First-principles data

| Formula | Symmetry | System | Theory | Remark | Result |
|---|---|---|---|---|---|
| alpha-quartz SiO2 | P3221 | B on Si's site next to Ge on Si's site, net spin 1 μB at charge 0 and 0 μB at charge -1 | hybrid DFT (HSE06) | such values missed their lab check | lattice relaxation energy in charge state 0, starting from the relaxed structure of charge state -1 1.01 eV; HR factor, q = 0, starting at the q = -1 geometry 29; effective phonon energy ħΩ in charge state 0, along the 0/-1 configuration coordinate 26 meV; lattice relaxation energy in charge state -1, starting from the relaxed structure of charge state 0 2.38 eV; HR factor, q = -1, starting at the q = 0 geometry 36; effective phonon energy ħΩ in charge state -1, along the 0/-1 configuration coordinate 61 meV |
| H/Si(100)-(2×1) with one H at each end of every dimer | - | reaction Si-H* + Ta(NtBu)(NEt2)3 → Si-Ta(NtBu)(NEt2)2* + HNEt2 (ligand exchange on a hydrogen-ended surface), 1.18 nm² supercell | HSE06-D3(BJ)//r²SCAN+rVV10 | its k-points omit Γ, so the gap may be too wide | calculated initial band gap Eg of the thin slab with its surface states 2.12 eV; E_HOMO − E_vac of the slab before the reaction step -5.51 eV; energy of the slab's lowest unoccupied state relative to the vacuum level before reaction -3.39 eV; calculated thin-slab Eg including surface states after reaction and desorption of any gaseous byproduct 2.11 eV; vacuum-aligned highest occupied eigenvalue of the slab in the final state without any gas-phase product -4.66 eV; vacuum-aligned lowest empty level of the slab after reaction and purge of any gaseous product -2.55 eV |
| gas-phase abstraction Ru(PhEt)(chd) + F → Ru(cyclo[CH2CHCHCHCHCH])(PhEt) + HF | - | PhEt: ethylbenzene, chd: 1,3-cyclohexadiene | ωB97M-V//ωB97X-D3(BJ) | this method missed its lab check on activation energies | enthalpy barrier at 298 K with respect to the free reactants on the doublet potential energy surface -171.9 kJ mol⁻¹ |
| β-Ga2O3 | C2/m | Mo on Ga's site, charge +1, spin 1, on the Ga site with 6 O at a mean 2.00 Å, about C1 symmetry, nucleus: Ga with 4 O at 1.82 to 1.87 Å, 3.36 Å from the atom with the most spin | hybrid DFT (HSE06) | - | ⁶⁹Ga quadrupolar coupling constant CQ 19.7 MHz; EFG asymmetry parameter η 0.10; spin density integrated over the atom's Voronoi cell 0.006 electrons; s-orbital spin population in the atom's PAW sphere 0.004 electrons; PAW-sphere p spin population of the atom 0.004 electrons; d-projected spin magnetization within the atom's PAW sphere 0.001 electrons |
| substrate-free HfO2 film with a thickness of 2 cation layers, cut parallel to the (111) plane of the polar Pca21 crystal | - | polar c axis, 4 O replaced with F (2 F per O) on each face of a 45 Å² surface cell | LDA on r²SCAN+rVV10 geometries | not checked against measurements; it may have no barrier to the lower form; only metastable | E_vac at the face with positive polarisation charge referenced to E_vac at the face with negative polarisation charge -0.35 eV |
| ZrHfO4 | Pc | Sr replacing Hf, net spin moment: 0 μB for charge 0, 1 μB for charge -1 | DD-r²SCAN | a lower electronic state was found; one charge is never the lowest (negative U); such values missed their lab check | lattice relaxation energy in charge state 0, starting from the relaxed structure of charge state -1 2.30 eV; HR factor, q = 0, starting at the q = -1 geometry 61; effective phonon energy ħΩ in charge state 0, along the 0/-1 configuration coordinate 35 meV; effective phonon energy ħΩ in charge state -1, along the 0/-1 configuration coordinate 25 meV |
| Sr-doped tetragonal (P42/nmc) Hf0.25Zr0.75O2 with Sr on 6.25% of cation sites and compensating vacancies on 3.12% of O sites | - | relaxed lattice parameters and positions (zero stress), one Zr23Hf7Sr2O62 SQS, no configurational averaging | r²SCAN+rVV10 | the tetragonal cell is distorted, and is tetragonal only on average; nearer to cubic than to tetragonal | effective coordination number of O 3.4; mean bond length of oxygen atoms 2.153 Å |
| missing Ge atom close to the GeO2/Ge(001) heterointerface | - | 3.5 Å into Ge from interface 1, 4-fold Ge-coordinated site | HISS | one site in one model; not converged with the cell's size; the same calculation in HSE06 missed its lab check | Hubbard U of the defect level, U_eff, with q = -3 as the middle charge state 0.34 eV |
| amorphous GaZnO_x (Ga/Zn = 2/1) | - | Ga atom (with a share of the trapped electrons; neighbours O at 1.88, 1.89 and 1.95 Å; nearest metal Ga at 2.62 Å; 1.5 Å from the defect) at an O vacancy (charge 0; the missing O was bonded to 2 Ga and 1 Zn; nearest metals Ga at 1.5 Å, Ga at 1.5 Å, Zn at 2.3 Å, Ga at 2.9 Å and Ga at 3.3 Å) | HSE06 on r²SCAN geometries | such values missed their lab check; a learned potential made the glass | ⁷¹Ga quadrupolar coupling constant C_Q 18.4 MHz; EFG asymmetry parameter η 0.77 |
| Si2N2O | - | struck Si lattice atom, sinoite structure, c < b < a, PKA bonded to 3 N and 1 O, 200-atom cell, 0 K, recoil along [0.15 0.22 -1], 48° from the nearest bond direction, impact parameter 0.8 Å to the N atom 3.1 Å ahead, single trajectory at E_PKA = 61.6 eV | PBEsol on r²SCAN geometries | not checked against measurements | stored defect energy after relaxation 6.13 eV |
| cubic Y2O3 | Ia-3 | complex formed by N replacing O and interstitial H, charge +1, spin 1/2, about C1 symmetry, nucleus: O with 4 Y at 2.19 to 2.31 Å, 4.55 Å from the atom with the most spin | r²SCAN on HSE06 geometries | this charge is never the stable one | electric quadrupole interaction constant eQV_zz/h of O-17 -0.84 MHz; spin density integrated over the atom's Voronoi cell 0.036 electrons |
| amorphous In-Zn oxide (In:Zn = 1:3) | - | O atom (bonded to 4 Zn; 2.91 Å from the defect) at interstitial H (charge -1; as a hydroxyl; nearest metals Zn at 2.5 Å, In at 2.5 Å, Zn at 2.6 Å, In at 2.7 Å and Zn at 2.7 Å) | DFT (r2SCAN) | not checked against measurements; a learned potential made the glass; it may ionize in a larger cell; metals trap two of the electrons, and in HSE06 such forms are almost never as stable as charge +1; without the cell's charged background, about 0.2 eV higher per unit of positive charge; with the core hole its sign may differ | O 1s XPS binding energy shift (initial-state approximation) referenced to the mean of all O sites in the defect-free film -0.28 eV; O 1s BE shift (initial state only, same atom, defective minus pristine) -0.03 eV |
| amorphous In-Zn oxide (In:Zn = 1:5) | - | Zn atom (bonded to 3 O; to 4 O without the defect; 1.90 Å from the defect) at an O vacancy with one H 2.2 Å away (charge -1; as H on metal; the missing O was bonded to 4 Zn; the metals nearest to the vacant site are Zn at 1.6 Å, Zn at 1.6 Å, Zn at 1.9 Å, Zn at 2.3 Å and Zn at 3.4 Å) | HSE06 on r²SCAN geometries | such values missed their lab check; a learned potential made the glass; it may ionize in a larger cell; metals trap two of the electrons, and in HSE06 such forms are almost never as stable as charge +1; the sign means little, as η is near 1 | ⁶⁷Zn C_Q 21.7 MHz |
| GaAs (F-43m) with Y on 6.25% of the Ga sites (1.4×10²¹ cm⁻³) | - | periodic array of neutral dopants, at the undoped r2SCAN lattice, no spin-orbit coupling | LAK on r²SCAN geometries | not checked against measurements | conduction band energy at the L point with respect to the CBM in the pristine host 0.276 eV; doping-induced shift of the L valley relative to the conduction band edge -0.060 eV |
| Ge | - | substitutional Te, uncharged defects at 1E20/cm3, 300 K, relaxation-time approx. | r²SCAN + T-matrix and Boltzmann transport | this method missed its lab check; sensitive to a small gap between the defect's levels | phonon frequency at 50% cumulative lattice thermal conductivity 1.1 THz; MFP at the 50% point of the phonon thermal conductivity accumulation function 630 nm |
| tetragonal ZnMgSe2 | P-4m2 | Pt replacing Zn, chemically ordered alloy | DD-RSH-CAM | - | emission linewidth at 300 K for hole capture by the -1 charge state 0.53 eV |
| short-circuited metal-ferroelectric-metal capacitor of P4mm PbTiO3(001) with RuO2-terminated SrRuO3(001) as the metal | - | 17 cation planes thick, ending in PbO, cubic perovskite SrRuO3 strained to fit the film, abrupt single-domain model, with La in place of all the outermost cations at its top interface, polarized away from the top interface, reached by spontaneous reversal from the opposite polarity, at the interface that the polarization points away from | r²SCAN+rVV10 | not checked against measurements; the film reconstructed here | height of the first electrode layer above the film's outermost cations 1.99 Å; buckling of the interfacial electrode plane 0.10 Å; areal Bader charge density of the nearer half of the electrode -2.70 e/nm²; Bader atomic charge averaged over the film's outermost O atoms -1.23 e; largest outward offset of the film's O from its terminal cation layer 0.07 Å |
| surface reaction CH2C(O)CHC(C)O_ads → CH2C(O)CHCO_ads + C_ads over Rh(100) | - | - | rev-vdW-DF2 | - | carbon–carbon distance in the transition structure (bond being broken) 1.82 Å; magnitude of the imaginary frequency at the transition state in the rigid-slab approximation 422 cm^-1; net charge on the adsorbate at the saddle point (Bader partitioning) -1.03 e; ZPE(TS) − ZPE(reactant state) -0.06 eV |
| polar orthorhombic (Pca21) HfO2 with Sc on 3.12% of the cation sites and P on 3.12% of the cation sites | - | stress-free, one quasi-random Hf30ScPO64 cell | r²SCAN+rVV10 | not checked against measurements | arithmetic mean of the Voigt and Reuss bulk moduli 211 GPa; shear modulus (Voigt–Reuss–Hill average) 108 GPa |
| HCHO* decomposition to CH2* + O* over Ru(0001) in the presence of coadsorbed ethylcyclopentadienyl (EtCp) at 1.9 nm⁻² | - | surface cell area 1.59 nm² | RPBE//rev-vdW-DF2 | not checked against measurements | ΔEr (each adsorbed species calculated separately) -0.70 eV |
| the gas-phase ligand exchange TaH3F2 + SiH4 → TaH4F + SiH3F | - | - | transition-state theory with Eckart tunneling on r²SCAN-D4//ωB97X-D3(BJ) | not checked against measurements | base-10 logarithm of the limiting high-pressure rate constant k∞ in cm³ molecule⁻¹ s⁻¹ at 100 °C -27.2; base-10 logarithm of the limiting high-pressure rate constant k∞ in cm³ molecule⁻¹ s⁻¹ at 200 °C -24.3; base-10 logarithm of the limiting high-pressure rate constant k∞ in cm³ molecule⁻¹ s⁻¹ at 300 °C -22.4; base-10 logarithm of the limiting high-pressure rate constant k∞ in cm³ molecule⁻¹ s⁻¹ at 400 °C -21.1 |
| rutile SnO2 | P42/mnm | S replacing O, net spin moment: 1 μB for charge +5, 0 μB for charge +4 | DD-r²SCAN + one-dimensional multiphonon theory with HSE06 coupling | one charge is never the lowest (negative U); the same atoms are lower as another defect; it has rearranged away from the named sites; an unsure charge correction; such values missed their lab check badly, and real capture can be far faster | direct MPE electron capture cross section at 300 K (initial charge +5) 3.6e-17 cm² |
| hexagonal La2O3 | P-3m1 | complex formed by N replacing O and N replacing O, charge +1, spin 1/2, on the O site with 6 La at a mean 2.73 Å and the O site with 4 La at a mean 2.39 Å, about Cs symmetry, nucleus: N with 1 N at 1.36 Å and 6 La at 2.65 to 2.94 Å, part of the defect and with the most spin | r²SCAN on HSE06 geometries | this charge is never the stable one; in a test radical the isotropic part was over 25% off the all-electron value | isotropic part of the nitrogen-14 hyperfine tensor 26.1 MHz; ¹⁴N anisotropic hyperfine constant b (A∥ = a + 2b) 22.0 MHz |
| ZnO | - | complex formed by Cu replacing Zn and Na replacing Zn, charge 0, spin 1, about Cs symmetry, nucleus: Zn with 4 O at 1.95 to 2.03 Å, 3.22 Å from the atom with the most spin, mean of 2 alike | r²SCAN on HSE06 geometries | - | ⁶⁷Zn electric quadrupole coupling e²qQ/h 11.8 MHz; spin density integrated over the atom's Voronoi cell 0.007 electrons |
| AlH(CH3)2 adsorbed on an Al/Ni-terminated NiAl(110) slab already carrying 2.4 dmap per nm² | - | 1.64 nm² cell, dmap: 1-dimethylamino-2-propoxide | rev-vdW-DF2 | the layer rearranges into a higher form than its reference, and a lower one may exist; an adsorbed state may be short-lived; the layer has a lower arrangement that the search missed | Bader charge on the adsorbate (net) 0.23 e; ΔWF on adsorption 0.37 eV; maximum harmonic vibrational wavenumber of the adsorbate 3026 cm^-1 |
| monoclinic ZrO2 | - | complex formed by Cl replacing O and the O vacancy, charge +2, spin 1/2, on the O site with 3 Zr at a mean 2.09 Å and the O site with 3 Zr at a mean 2.09 Å, about C1 symmetry, nucleus: O with 3 Zr at 2.10 to 2.14 Å, 4.71 Å from the atom with the most spin | hybrid DFT (HSE06) | - | isotropic ¹⁷O HFCC -5.96 MHz; ¹⁷O anisotropic hfi parameter (A∥ − a)/2 -3.24 MHz; electric quadrupole interaction constant eQV_zz/h of O-17 0.82 MHz; EFG asymmetry parameter η 0.65; spin density integrated over the atom's Voronoi cell 0.042 electrons; s-orbital spin population in the atom's PAW sphere 0.001 electrons |
| bare In0.5Ga0.5As(110) | - | etch step *Ga + *AsH2 + HCl(g) → *Ga-Cl + AsH3(g) (HCl turning AsH2 into AsH3, with its Cl going to Ga; once the site has reacted with 2 HCl), 1.46 nm² cell | transition-state theory on r²SCAN+rVV10 | not checked against measurements; a barrierless path may exist; a lower path may exist; the alloy is an ordered stand-in | base-10 logarithm of the reaction rate in s⁻¹ per unoccupied site, starting from the gaseous reactant at 1 Torr and 25 °C 1.0; base-10 logarithm of the reaction rate in s⁻¹ per unoccupied site, starting from the gaseous reactant at 1 Torr and 250 °C 1.9; base-10 logarithm of the reaction rate in s⁻¹ per unoccupied site, starting from the gaseous reactant at 1 Torr and 600 °C 2.5; log10 of the forward rate constant (s⁻¹) at 25 °C, starting from the adsorbed reactant 1.2; log10 of the forward rate constant (s⁻¹) at 250 °C, starting from the adsorbed reactant 6.4; log10 of the forward rate constant (s⁻¹) at 600 °C, starting from the adsorbed reactant 9.1 |
| a Ge dangling bond (backed by two Si and one Ge) with P in place of the Ge near the interface of SiO2 on relaxed Si0.5Ge0.5(001) | - | 0.5 Å into the Si0.5Ge0.5 from interface 2 | DFT (r2SCAN) | one site in one model; not checked against measurements | passivation reaction energy (negative if exothermic) exchanging atoms with black P and Ge (Fermi level at mid-gap of Si0.5Ge0.5) -0.99 eV |
| missing O atom with 2 F atoms added, near the boundary of amorphous HfO2 on amorphous SiO2 | - | z = 2.7 Å into amorphous HfO2, with z = 0 at interface 1 | hybrid DFT (HSE06) | one site in one model; shallow levels aren't counted; includes a wider rearrangement of the stack | stable charge state at the a-HfO2 VBM 2 e; defect charge state with the Fermi level at the conduction band edge of amorphous HfO2 0.00 e |
| CO on unpassivated GaSb(110) | - | molecular adsorption, coverage 0.63 nm⁻² | rev-vdW-DF2//r²SCAN+rVV10 | the same calculation in r2SCAN+rVV10 missed its lab check | adsorption energy (negative if bound) -0.40 eV |
| O-site vacancy in 5:1 In:Hf amorphous oxide (cation atomic ratio) | - | - | DD-PBE0 | a learned potential made the glass; leaves out levels buried in the valence band; some of its traps are shallow in r2SCAN, and may ionise in a larger cell | site-to-site spread (SD) of the occupied defect Kohn-Sham eigenvalue, charge state 0 0.46 eV |
| clean (110) facet of RuAl | - | ordered monolayer of the carboxylic acid C13H26O2 (R-COOH → RCOO* + ½ H2, R = dodecyl), coverage 3.19 molecules nm⁻², 2 per surface cell | rev-vdW-DF2 | this kind of calculation missed its lab check; r2SCAN+rVV10's magnetism here may be an artefact | SAM thickness (uncoated surface's top atom to molecules' top atom, H atoms excluded) 11.4 Å |